DFT results

Crystal & Symmetry & Theory & Lattice thermal conductivity along the least conductive direction at 300 K (BTE, r2SCAN) [W m⁻¹ K⁻¹] & Wave-like tunneling fraction of the lattice thermal conductivity at 300 K from the Boltzmann transport equation with r2SCAN [%] & Mean relative phonon linewidth at 300 K (dispersion-corrected r2SCAN) [%] & κ$_{L}$,max/κ$_{L}$,min (r2SCAN+vdW, 300 K) & Λ$_{50}$ at 300 K (phonon BTE, r2SCAN) [nm] & Isotropic average of the lattice thermal conductivity tensor at 300 K without isotopic disorder (phonon Boltzmann equation, r2SCAN meta-GGA) [W m⁻¹ K⁻¹] \\
\hline
LaOI & P4/nmm & r2SCAN+D4 & 0.89 & 1 & 1.7 & 9.1 & 32.0 & 5.73 \\